Computed values

| Formula | Symmetry | observed | Functional | Remark | Energy of formation [eV/atom] |
|---|---|---|---|---|---|
| IrKTe2 | P-3m1, No. 164 | - | MS2 | - | -0.58 |
| beta-digallium triselenide | Cc, No. 9 | Ga2Se3 (phase not stated): formation enthalpy -406 kJ/mol (298 K, emf cell) | HSE06 | doubtful: it includes the strain energy of another functional's geometry | -0.70 |